DFT results

## Cr4Mn (I4/m)
r2SCAN meta-GGA results
incompressibility: 71 GPa

## Sn$_{4}$GeTe$_{4}$Se (R3m, no. 160), free carriers (electrons)
r²SCAN + SOC results
remark: The undoped crystal's own electrons and holes change the coefficient by 10 μV/K or more up to 10¹⁸ per cm³ at 300 K, up to 10¹⁹ at 600 K and up to 10²⁰ at 900 K, and the second set's often at heavier doping and lower temperature too. Those values hang on the gap, and on giving electrons and holes the same relaxation time. r2SCAN usually makes a gap too narrow. HSE06 gives these bands a gap of 0.17 eV
Seebeck coefficient at 900 K and a carrier concentration of 1e+18 cm⁻³: -26 μV K⁻¹
Seebeck coefficient at 900 K and a carrier concentration of 1e+21 cm⁻³: -132 μV K⁻¹

## HfSiO$_{4}$ glass, $\mathrm{Au_{i}}$ defect
HSE06 hybrid DFT results
remark: this method failed its lab check; a learned potential made the glass
std. dev. of the +2/+1 charge transition level (above VBM, over sites): 0.19 eV
std. dev. of the +1/0 charge transition level (above VBM, over sites): 0.20 eV
std. dev. of the 0/-1 charge transition level (above VBM, over sites): 0.19 eV
std. dev. of the +1/-1 charge transition level (above VBM, over sites): 0.13 eV

## AgRuF$_{7}$ (P2$_{1}$/c, no. 14), neutral $\mathrm{V_{Ru}}$ defect, under ruthenium-rich conditions
r²SCAN+rVV10 results
remark: ends as Ag on Ru's site, 5.0 Å from a vacancy of Ag
defect formation energy: 10.7 eV

## wolframite indium niobate, $\mathrm{Nb_{i}}$ defect, at the allowed chemical potentials that minimize its formation energy
r²SCAN with HSE06 band edges results
charge-state +5 formation energy (E$_{F}$ at the VB maximum): -12.89 eV
charge-state +4 formation energy (E$_{F}$ at the VB maximum): -10.01 eV
charge-state +3 formation energy (E$_{F}$ at the VB maximum): -6.89 eV
charge-state +2 formation energy (E$_{F}$ at the VB maximum): -3.72 eV
charge-state +1 formation energy (E$_{F}$ at the VB maximum): -0.14 eV
charge-state 0 formation energy (E$_{F}$ at the VB maximum): 3.93 eV

## MgZn$_{2}$Te$_{3}$ (Cc, no. 9), $\mathrm{Mn_{Mg}}$ defect, at the allowed chemical potentials that minimize its formation energy
r²SCAN+rVV10 with HSE06 band edges results
charge-state 0 formation energy (E$_{F}$ at the VB maximum): 0.05 eV

## Zn$_{4}$P$_{6}$ON$_{12}$ (I$\bar{4}$3m, no. 217), $\mathrm{N_{O}}$ defect, atomic chemical potentials pinned by the products of host decomposition
r²SCAN with HSE06 band edges results
remark: further charges may be stable
formation energy (E$_{F}$ = E$_{g}$/2): 0.63 eV

## Sc$_{2}$RhPt$_{9}$ (P4/mmm, no. 123)
r²SCAN + SOC results
m$_{L}$(Rh) with spins along the c direction: 0.018 Bohr magnetons
Rh orbital magnetic moment (spin quantization axis along a): 0.101 Bohr magnetons

## Y4C2Sb (Cmcm)
r2SCAN meta-GGA results
ρλ figure of merit along the worst transport axis: 860 ×10⁻¹⁶ Ω m²

## Ca$_{3}$La$_{2}$Au$_{2}$ (C2/m, no. 12)
r2SCAN meta-GGA results
electric field gradient V$_{zz}$ at La: 5.87 ×10²¹ V/m²
electric field gradient V$_{zz}$ at Au: 19.7 ×10²¹ V/m²
Au quadrupolar asymmetry parameter η$_{Q}$: 0.82

## RhSbS$_{4}$ (C2/m, no. 12)
r²SCAN + SOC results
remark: The undoped crystal's own electrons and holes change the coefficient by 10 μV/K or more up to 10¹⁸ per cm³ at 900 K, and the second set's often at heavier doping and lower temperature too. Those values hang on the gap, and on giving electrons and holes the same relaxation time. r2SCAN usually makes a gap too narrow. HSE06 gives these bands a gap of 1.69 eV
Seebeck coefficient S of the undoped material at 600 K along the axis of second-highest conductivity: -110 μV K⁻¹

## Cu2CdSiSe3S (Cm), S vacancy
DD-RSH-CAM results
remark: further charges may be stable
ε(0/2+) − E$_{v}$: 0.50 eV
E$_{c}$ − ε(0/2+): 1.68 eV
ε(2−/0) − E$_{v}$: 2.07 eV
E$_{c}$ − ε(2−/0): 0.12 eV